DFT results

## AlP in F-43m, slip by 1/6[11-2] on (111), in the glide set
r²SCAN results
magnitude of the slip displacement vector: 2.236 angstrom

## carbon (C) in Fd-3m, no. 227, 1/6[11-2](111) slip, slip between the narrowly spaced planes (glide set), 3% out-of-plane compression, p–V-type work against that constant normal stress counted
r²SCAN results
magnitude of the slip displacement vector: 1.453 angstrom

## gallia (Ga2O3) in R-3c, no. 167, 1/3[01-1-1](01-12) slip, interlayer distance across the slip plane: 1.43 Å
r²SCAN results
magnitude of the slip displacement vector: 5.326 angstrom

## aluminium nitride (AlN) in P6_3mc, no. 186, 1/3[1-100](0001) slip, glide set, hole-doped to 10×10²⁰ h⁺/cm³
r²SCAN results
magnitude of the slip displacement vector: 1.794 angstrom

## zinc monoselenide (ZnSe) in F-43m, no. 216, 1/2[110](001) slip, interlayer distance across the slip plane: 1.42 Å
r²SCAN results
magnitude of the slip displacement vector: 4.007 angstrom

## carborundum (SiC) in F-43m, no. 216, 1/2[1-10](111) slip, shuffle set, 3% compressive strain normal to the slip plane, including work against the constant normal stress
r²SCAN results
magnitude of the slip displacement vector: 3.080 angstrom

## BP in F-43m, slip by 1/6[11-2] on (111), in the glide set, beside an intrinsic fault, as in twinning
r²SCAN results
magnitude of the slip displacement vector: 1.852 angstrom

## aluminium antimonide (AlSb) in F-43m, no. 216, 1/2[1-10](111) slip, shuffle set, 2% biaxial tensile strain in the slip plane
r²SCAN results
magnitude of the slip displacement vector: 4.456 angstrom

## tantalum disilicide (TaSi2) in P6_222, no. 180, 1/3[2-1-10](01-10) slip, interlayer distance across the slip plane: 0.66 Å
r²SCAN results
magnitude of the slip displacement vector: 4.776 angstrom

## gallium(III) antimonide (GaSb) in F-43m, no. 216, 1/2[1-10](111) slip, shuffle set, 2% biaxial tensile strain in the slip plane
r²SCAN results
magnitude of the slip displacement vector: 4.423 angstrom

## indium monoarsenide (InAs) in F-43m, no. 216, 1/6[11-2](111) slip, glide set, n-type, free carriers 2×10²⁰ /cm³
r²SCAN results
magnitude of the slip displacement vector: 2.494 angstrom

## InN in P63mc, slip by 1/3[-12-10] on (10-10), between atomic planes 2.05 Å apart
r²SCAN results
magnitude of the slip displacement vector: 3.548 angstrom

## CuBe in Pm-3m, no. 221, slip on (110) with slip vector [001]
r²SCAN results
magnitude of the slip displacement vector: 2.673 angstrom

## Cu3Pd in Pm-3m, no. 221, 1/6[11-2](111) slip, interlayer distance across the slip plane: 2.12 Å
r²SCAN results
magnitude of the slip displacement vector: 1.499 angstrom

## zinc(II) sulfide (ZnS) in F-43m, no. 216, 1/2[1-10](111) slip, shuffle-set slip, in-plane biaxial strain of −2% (negative = compressive)
r²SCAN results
magnitude of the slip displacement vector: 3.735 angstrom

## gold dialuminide (AuAl2) in Fm-3m, no. 225, 1/2[110](001) slip, interlayer distance across the slip plane: 1.50 Å
r²SCAN results
magnitude of the slip displacement vector: 4.251 angstrom

## elemental silicon (Si) in Fd-3m, no. 227, 1/2[1-10](111) slip, shuffle-set slip, 10×10²⁰ conduction electrons per cubic centimeter
r²SCAN results
magnitude of the slip displacement vector: 3.850 angstrom

## cadmium(II) telluride (CdTe) in F-43m, no. 216, 1/2[1-10](111) slip, shuffle-set slip, 10×10²⁰ conduction electrons per cubic centimeter
r²SCAN results
magnitude of the slip displacement vector: 4.637 angstrom

## zinc monoxide (ZnO) in P6_3mc, no. 186, 1/3[-12-10](10-10) slip, interplanar spacing at the slip plane 1.83 Å, 3% compressive strain normal to the slip plane, work against the constant normal stress included
r²SCAN results
magnitude of the slip displacement vector: 3.236 angstrom

## hafnium diboride (HfB2) in P6/mmm, no. 191, 1/3[11-2-3](01-11) slip, interlayer distance across the slip plane: 1.43 Å
r²SCAN results
magnitude of the slip displacement vector: 4.685 angstrom

## Zn in P63/mmc, slip by 1/3[-12-10] on (10-10)
r²SCAN results
magnitude of the slip displacement vector: 2.604 angstrom

## gallium monoarsenide (GaAs) in F-43m, no. 216, 1/2[1-10](111) slip, shuffle-type slip, 2×10²⁰ h⁺/cm³ of free carriers
r²SCAN results
magnitude of the slip displacement vector: 4.008 angstrom

## aluminium arsenide (AlAs) in F-43m, no. 216, 1/2[1-10](111) slip, shuffle-type slip, 2×10²⁰ h⁺/cm³ of free carriers
r²SCAN results
magnitude of the slip displacement vector: 4.016 angstrom

## MoSi2 in I4/mmm, slip by 1/2[1-11] on (110), between atomic planes 2.28 Å apart, under 2% compressive biaxial strain in the plane
r²SCAN results
magnitude of the slip displacement vector: 4.427 angstrom